Computed values

Crystal  Symmetry  Case  Theory  Remark  Result
α-Al2O3(0001) (hydroxylated, bridging OH: 15.3 nm⁻²)  -  band of the Al-O stretch of OH bonded to two Al (the lower in wavenumber of 2 such; 2 modes per cell) at the reacting site after the step O-H* + MoOCl4 → O-MoOCl3* + HCl, supercell cross-section 1.4 nm²  PBEsol  the product may have lower forms  mean internuclear distance r of the bonds taking part in the stretch 1.812 Å
gas-phase reaction Si(OH)(OtBu)3 + H2O → Si(OH)2(OtBu)2 + tBuOH  -  -  ωB97M-V//PBE0-D3(BJ)  not checked against measurements  heat of reaction at 298 K (ΔH, negative if exothermic) 8.1 kJ mol⁻¹; reaction free energy at 298 K and 1 bar -2 kJ mol⁻¹; reaction free energy at 500 K and 1 bar -12 kJ mol⁻¹; reaction free energy at 700 K and 1 bar -22 kJ mol⁻¹
B4 ZnO  -  Ga_Zn-Vac_Zn associate, charge +1, spin 1, about Cs symmetry, nucleus: O with 3 Zn at 1.89 to 1.91 Å, 3.49 Å from the atom with the most spin  r²SCAN on HSE06 geometries  -  oxygen-17 quadrupole coupling constant (QCC) 1.51 MHz; atomic spin population (Voronoi partitioning) 0.124 electrons
isolated neutral Mg–Se atom pair  -  lowest state identified, spin-unrestricted SCF  scalar-relativistic MP2  unlike r2SCAN's  difference between the numbers of majority- and minority-spin electrons at 0.3 Å 0.00
elementary step SiClOC(CH3)(CHC(CH3)(O))* → SiOC(CH3)(CHC(CH3)(O))* + Cl* over the Ni/Si-terminated NiSi(111) slab  -  -  harmonic transition-state theory on RPBE//rev-vdW-DF2  the surface itself rearranges  log10 of the backward rate constant in site⁻¹ s⁻¹ at 300 °C and unit coverages -0.9
InGaZnO4 (amorphous)  -  O atom (neighbours Ga at 1.85 Å (which has 4 O), In at 2.12 Å (5 O), In at 2.15 Å (5 O); 3.6 Å from the defect) at an O vacancy (charge 0; the missing O was bonded to 3 In and 1 Ga; nearest metals Ga at 1.4 Å, In at 1.9 Å, In at 2.2 Å, In at 2.6 Å and Ga at 3.4 Å)  HSE06 on r²SCAN geometries  such values missed their lab check; a learned potential made the glass  ¹⁷O quadrupolar coupling constant C_Q 4.80 MHz; asymmetry parameter η of the electric field gradient tensor 0.39
non-polar orthorhombic HfO2 (space group Pbcn) doped with 12.5 cat.% B and charge-balanced by oxygen vacancies on 3.12% of oxygen sites  -  no applied stress, one SQS realization with cell contents Hf28B4O62  HSE06 on r²SCAN+rVV10 geometries  not checked against measurements  computed energy gap (counting any defect levels) 6.00 eV
the gas-phase reaction Pt(CO)3(PH3) → Pt(CO)3 + PH3  -  -  PBE0-D3(BJ)  -  interatomic distance from platinum to the phosphorus atom of the leaving ligand in the reactant 2.343 Å; Wiberg-Mayer bond order to the leaving group (total) 0.34; relaxed force constant of the bond that breaks 121 N/m; q_Bader(leaving ligand) in the reactant 0.24 e; non-ZPE-corrected dissociation energy to fragments in their unrelaxed geometries 133 kJ mol⁻¹
bare Cu(111) versus methylated amorphous SiO2 (a model of SiOCH), with 2.8 Si-CH3 and 1.4 OH per nm²  -  initial uptake of bis(ethylcyclopentadienyl)ruthenium after the inhibitor 1,3-dimethylimidazol-2-ylidene (100 Pa; a layer with a one-molecule gap in each cell wherever it stays), P_prec = 10 Pa  transition-state theory on optB88-vdW//r²SCAN+rVV10 (no better than guessing on published processes)  r2SCAN+rVV10 missed its lab check on sticking probabilities; first steps on ideal surfaces, not a film's selectivity; one patch of a glass that a learned potential made; the slab may have a lower form; this approach missed its lab check on selectivity; uptake on Cu(111) is rough; uptake on SiOCH may be too high  log10(R_Cu(111)/R_SiOCH) for uptake at 250 °C 2.9; log10(R_Cu(111)/R_SiOCH) for uptake at 350 °C 1.7
atomic oxygen adsorbed as a layer on W(110)  -  cell cross-section 1.14 nm^2  optB88-vdW//rev-vdW-DF2  the surface itself rearranges; lies above a mixture of thinner and denser layers in rev-vdW-DF2  average formation energy per adsorbate at a coverage of 17.6 nm⁻², relative to gas-phase O2 -3.51 eV
(001) face of bare monoclinic HfO2  -  ordered monolayer of the thiol C12H26S (R-SH → RS* + H*, R = dodecyl, H* on a surface anion), Γ = 3.79 molecules nm⁻², 1/cell  rev-vdW-DF2  not checked against measurements  energy change per molecule on reaction of the gas with the uncoated surface (negative if energy is released) -2.48 eV; grafting energy per unit area from the vapour onto the ungrafted surface (negative = favourable) -9.4 eV/nm²
Si2ON2  Cmc21, no. 36  point defect In_Si  DD-RSH-CAM  a lower state may be missing; a further charge may be stable; this method missed its lab check  max. stable charge state q 3 e; lowest thermodynamically stable charge state -3 e
reaction Rh(MeCp)(chd)* → Rh(cyclo[CH2CHCHCHCHCH])(MeCp)* + H* on Rh(111)  -  chd: 1,3-cyclohexadiene  optB88-vdW//rev-vdW-DF2  the same calculation in rev-vdW-DF2 missed its lab check  activation barrier relative to the adsorbed reactant 0.74 eV; apparent activation energy relative to the gas-phase reactant -0.63 eV
amorphous-phase ZrF4  -  reaction Zr* + 4 F* + 2 Hhfac(g) → Zr vacancy + ZrF2(hfac)2(g) + 2 HF(g) at a top Zr atom (originally bonded to 6 F), 1.39 nm^2 surface supercell  HSE06-D3(BJ)//r²SCAN+rVV10  r2SCAN+rVV10 missed its lab check on which materials etch; one site of one small amorphous model  net reaction energy per atom removed 2.38 eV
hydrogenated amorphous silicon, with 10% H (modelled as H12Si108)  -  one HF molecule, at one cell's bottleneck, in a ring of 10 Si atoms, centred 2.02 Å from the nearest atom of the undisturbed glass, closest contact H to Si 2.22 Å, at the transition state  r²SCAN+rVV10  a learned potential made the glass; bonds of the glass change; for the intact gas, which may also react with the glass; another electronic state may be lower; one of the path's saddles is unconfirmed, so the barrier may be too low  highest harmonic eigenfrequency of the guest with the glass immobilised 3090 cm⁻¹; ω_harm of the guest (2nd highest mode, fixed host) 430 cm⁻¹; rigid-host harmonic frequency ω of guest mode 3 (in descending order of frequency) 290 cm⁻¹; 4th highest harmonic eigenfrequency of the guest with the glass immobilised 200 cm⁻¹; 5th highest harmonic eigenfrequency of the guest with the glass immobilised 160 cm⁻¹
Cu(100) with one in four surface atoms substituted by W  -  -  PBEsol  the added element's arrangement is assumed  d-band centre of top-layer Cu with respect to EF -2.60 eV; d-band centre of top-layer W with respect to EF -0.45 eV